Calculated properties

Crystal  Symmetry  System  Functional  Remark  Energy relative to the I4/mcm structure [meV/atom]
SrHfO3  P4/mbm  -  GGA-PBE  -  6.32
thallium monoselenide  #194  started as wurtzite  MS2  doubtful: it includes the strain energy of another functional's geometry  105.8
lanthanum aluminium oxide  #194  -  DFT-LDA  doubtful: it includes the strain energy of another functional's geometry  307.8